formula  symmetry  system  theory  remark  e²qQ/h for ²⁵Mg [MHz]  site spin magnetisation (Voronoi-cell integration) [electrons]
MgO  Fm-3m  interstitial O, charge -1, spin 1/2, about D3d symmetry, nucleus: Mg with 6 O at 2.11 to 2.17 Å, 2.63 Å from the atom with the most spin, mean of 2 alike  r²SCAN on HSE06 geometries  this charge is never the stable one  2.56  0.003
alpha-Al2O3  -  defect pair of the H interstitial and substitutional Mg on the Al site, charge +1, spin 1/2, about C1 symmetry, nucleus: Mg with 6 O at 1.89 to 2.22 Å, part of the defect, 3.34 Å from the atom with the most spin  PBEsol on HSE06 geometries  this charge is never the stable one  13.5  0.000